Relaxed structures from a DFT study of F at the asymmetric 61.9° grain boundary (1 -5 5)/(-7 -1 1) (Σ17) in fluorite CoSi2

They can include metastable forms and reference structures, such as a clean host or a free molecule. Learned potentials proposed many of the starting structures, and made any amorphous part.

The guest in the perfect crystal (Co48FSi96), relaxed in r2SCAN:
145
Lattice="13.0204 0 0 -4.3401 12.2757 0 -4.3401 -6.1379 11.276" pbc="T T T"
Co 6.545 0.014 0.001
Si 6.493 2.314 0.002
Si -0.024 2.557 0.024
Co 2.131 3.042 0.003
Si 4.325 3.844 0
Si 10.817 3.834 0.009
Si 2.172 5.365 0.001
Si 8.661 5.379 0.002
Co 4.337 6.142 0.002
Si 6.5 6.91 0.002
Si 4.336 8.433 0.002
Co 6.511 9.231 0.005
Co -0.092 9.262 -0.001
Si 2.161 9.97 0
Co -2.336 10.87 0.01
Si 0.116 11.53 -0.001
F -0.29 0.764 0.452
Co 3.254 -0.049 1.839
Co -3.213 9.233 1.832
Si 7.604 -0.763 1.886
Co 9.802 0.003 1.856
Si 5.439 0.772 1.886
Si 3.268 2.31 1.905
Si 9.737 2.334 1.879
Co -1.112 3.136 1.922
Co 5.414 3.069 1.883
Si 7.578 3.849 1.884
Si 1.085 3.867 1.912
Si -1.09 5.417 1.894
Si 5.42 5.374 1.887
Co 7.59 6.148 1.883
Co 1.089 6.157 1.87
Si -3.26 6.901 1.883
Si 3.263 6.905 1.886
Si 1.08 8.445 1.882
Si 7.602 8.427 1.894
Co 3.237 9.206 1.872
Si 5.391 9.955 1.908
Si -1.014 9.929 1.971
Si 1.187 -0.843 2.112
Si -1.204 0.886 2.073
Co -0.008 0.014 3.714
Si 4.356 -0.766 3.773
Si 10.833 -0.789 3.781
Co 6.511 0.005 3.756
Si 2.196 0.786 3.772
Si 8.679 0.765 3.754
Si 0.008 2.341 3.777
Si 6.505 2.31 3.767
Co 2.175 3.066 3.755
Co 8.671 3.07 3.756
Si 4.346 3.845 3.77
Si -2.192 3.868 3.798
Si 2.168 5.379 3.761
Si 8.671 5.373 3.768
Co 4.34 6.141 3.766
Co -2.182 6.164 3.767
Si 0.004 6.906 3.763
Si 6.506 6.901 3.766
Si -2.167 8.441 3.771
Si 4.335 8.441 3.76
Co 0.021 9.197 3.799
Co 6.519 9.206 3.752
Si -4.347 9.952 3.775
Si 2.177 9.977 3.761
Co 1.078 -3.063 5.635
Co 7.599 -3.062 5.635
Si 3.251 -2.294 5.643
Si 9.768 -2.305 5.636
Si 1.075 -0.755 5.636
Si 7.592 -0.762 5.642
Co 3.253 0.01 5.632
Co 9.767 -0.01 5.635
Si -1.08 0.767 5.635
Si 5.43 0.767 5.639
Si -3.24 2.286 5.612
Si 3.255 2.307 5.644
Co -1.077 3.073 5.647
Co 5.421 3.068 5.65
Si 1.09 3.836 5.639
Si 7.592 3.84 5.631
Si -1.09 5.377 5.642
Si 5.42 5.374 5.641
Co -5.427 6.144 5.647
Co 1.083 6.135 5.637
Si -3.257 6.913 5.647
Si 3.254 6.908 5.633
Si -5.427 8.438 5.642
Si 1.096 8.433 5.666
Si 2.166 -3.829 7.516
Si 8.687 -3.805 7.49
Co -2.167 -3.078 7.523
Co 4.333 -3.062 7.519
Si 0.003 -2.292 7.509
Si 6.508 -2.291 7.515
Si -2.171 -0.764 7.517
Si 4.332 -0.764 7.515
Co -0.002 0.002 7.517
Co 6.505 0.007 7.525
Si -4.338 0.759 7.511
Si 2.166 0.763 7.509
Si -0.003 2.299 7.522
Si 6.512 2.296 7.517
Co -4.319 3.051 7.475
Co 2.179 3.067 7.525
Si -2.166 3.837 7.515
Si 4.343 3.817 7.514
Si -4.334 5.366 7.511
Si 2.146 5.35 7.485
Co -2.177 6.139 7.523
Co 4.332 6.147 7.538
Si -6.491 6.909 7.512
Si -0.012 6.907 7.511
Si 3.136 6.969 9.191
Si -5.366 3.793 9.3
Si 5.441 5.352 9.259
Si -1.071 -3.828 9.374
Si 5.385 -3.813 9.393
Co 1.073 -3.071 9.395
Co 7.597 -3.105 9.412
Si -3.247 -2.276 9.367
Si 3.238 -2.285 9.39
Si 1.079 -0.766 9.394
Si 7.59 -0.779 9.393
Co -3.259 0.008 9.401
Co 3.25 0.014 9.396
Si -1.084 0.762 9.392
Si 5.421 0.766 9.392
Si -3.265 2.3 9.398
Si 3.262 2.292 9.386
Co -1.107 3.062 9.405
Co 5.468 3.106 9.448
Si 1.05 3.811 9.369
Si -1.086 5.37 9.39
Co -5.438 6.082 9.438
Co 1.101 6.139 9.402
Si -3.249 6.908 9.392
Si -1.932 -5.254 11.27
Si 4.329 -5.342 11.274
Co 4.327 -3.063 11.274
Co 6.504 -0.035 11.273
Si -4.341 0.77 11.272
Si -6.515 2.19 11.274
Si 4.278 3.714 11.27
Si 1.948 5.282 11.257
